Simulation summary

* amorphous InGaZnO4 with a low mass density of 4.75 g cm⁻³, O atom (neighbours Ga at 1.83 Å (which has 4 O), Ga at 1.87 Å (4 O), Zn at 2.02 Å (4 O); 2.53 Å from the defect) at an O vacancy holding one H (charge -1; as H on metal; the missing O was bonded to 2 In and 1 Zn; nearest metals In at 2.1 Å, In at 2.1 Å, Zn at 2.2 Å, Zn at 2.7 Å and Zn at 3.6 Å): LAK on r2SCAN geometries (remark: such values missed their lab check; a learned potential made the glass; metals trap two of the electrons, and in HSE06 such forms are almost never as stable as charge +1) ¹⁷O quadrupolar coupling constant C_Q 4.28 MHz, η (EFG) 0.54